{"formula": "Mg3Bi2", "sg": "P-3m1", "xc": "HSE06+D3", "formation energy [eV per atom]": -0.32, "experiment": "formation enthalpy -36.5 kcal/mol"}
{"formula": "MgIr₅B₄", "sg": "Cmmm, No. 65", "xc": "r2SCAN", "magnetic moment [Bohr magnetons per atom]": 0.00}
{"formula": "LiMn₂FeO₄", "sg": "Pmn2₁, No. 31", "xc": "r2SCAN", "calculated smallest direct band-gap energy Eg,dir [eV]": 1.32}
{"formula": "CsAsF₆", "sg": "R-3, No. 148", "xc": "HSE06", "calculated smallest direct band-gap energy Eg,dir [eV]": 8.32, "calculated density [g cm⁻³]": 3.60, "decomposition energy ΔEd (compound minus competing phases) [meV per atom]": -282}